Calculated properties

## pair of bare W(110) and, as its reference, amorphous HfO₂ with 6.7 OH/nm², initial uptake of tetrakis(dimethylamido)hafnium after the inhibitor hexamethyldisilazane (100 Pa; a layer with a one-molecule gap in each cell wherever it stays), precursor at 10 Pa
transition-state theory on rev-vdW-DF2//r2SCAN+rVV10 (no better than guessing on published processes) results
remark: this method missed its lab check on sticking probabilities; first steps on ideal surfaces, not a film's selectivity; one patch of a glass that a learned potential made; this approach missed its lab check on selectivity
log10 of the ratio of the uptake rate on W(110) to that on HfO₂ at 150 °C: -0.4
log10 of the ratio of the uptake rate on W(110) to that on HfO₂ at 250 °C: -2.2
log10 of the ratio of the uptake rate on W(110) to that on HfO₂ at 350 °C: -3.4